Compound, Space group, Theory, Bulk modulus [GPa]
Ni2CoAl, "I4/mmm, No. 139", DFT (r2SCAN), 191
Ba3MgZn2, P4/mmm, DFT (r2SCAN), 20